When a C dangling bond (backed by three C) near the interface of SiO2 on diamond(111) (0.9 Å into the diamond from interface 1, Fermi level at the VBM of diamond, against H2 molecules) is calculated with hybrid DFT (HSE06) (remark: one site in one model; not checked against measurements), the defect formation energy from the H-passivated site, charge state +1 is 2.30 eV, the defect formation energy from the H-passivated site, charge state 0 is 2.25 eV and the defect formation energy from the H-passivated site, charge state -1 is 5.44 eV.